Simulation summary

| Formula | Space group | System | Method | Average nearest-neighbor distance ⟨dNN⟩ [Å] | Smallest first-neighbour distance of tungsten [Å] | Longest W bond length in the first coordination shell [Å] |
|---|---|---|---|---|---|---|
| MgZnW2O8 | P2 | ε_biax = +3% in the (001) plane, all other strains zero | DFT (PBE) | 1.899 | 1.811 | 2.199 |